First-principles data

Within r2SCAN, NaPtIrO₄ (Imma, No. 74) is found to have an electron effective mass for density of states calculations of 0.79 m_0, a conduction band effective density of states Nc at 300 K of 1.8e+19 per cm³, an energy difference between the first and second conduction bands of 0.37 eV, a hole mass of 2.2 m_0, a m*_DOS,h of 5.0 m_0 and a VB effective density of states at 300 K of 2.8e+20 per cm³.